Simulation summary

| Formula | System | Method | Remark | Result |
|---|---|---|---|---|
| amorphous InGaZnO4 | O atom (of a hydroxyl; neighbours Ga at 1.90 Å (which has 4 O), In at 2.25 Å (6 O); H at 0.988 Å; 0.99 Å from the defect) at interstitial H (charge -1; as a hydroxyl; nearest metals Ga at 2.4 Å, In at 2.6 Å, Ga at 2.7 Å, Zn at 2.8 Å and In at 3.3 Å) | DFT (r2SCAN) | such values missed their lab check; a learned potential made the glass; it may ionize in a larger cell; metals trap two of the electrons, and in HSE06 such forms are almost never as stable as charge +1 | quadrupole coupling C_Q of ¹⁷O 6.39 MHz; field-gradient asymmetry η 0.74 |
| amorphous SiO2 with a methylated surface, used as a model of SiOCH, having 2.8 Si-CH3 and 1.4 OH per square nanometer | reaction [CHO2]* + Ru(EtCp)2 → EtCp* + [CHO2]Ru(EtCp) (Ru(EtCp)2 = bis(ethylcyclopentadienyl)ruthenium) at a full inhibitor layer of HCOOH (bound by HCOOH + OH* → CHO2* + H2O; 1.4 per nm²), 1.45 nm² cell, gas at 10 Pa | transition-state theory on HSE06-D3(BJ)//r2SCAN+rVV10 | not checked against measurements; from a constrained structure, not a true saddle; one patch of a glass that a learned potential made; the slab may have a lower form; with estimated vibrations | Arrhenius activation energy of the reaction from the adsorbed state (250 °C) 3.60 eV; log10 of the rate constant of the reaction from the adsorbed state in s⁻¹ (250 °C) -21.5; log10 of the reverse rate constant in s⁻¹ (250 °C) 2.8; log10 of the reaction probability per collision (250 °C) -33.3 |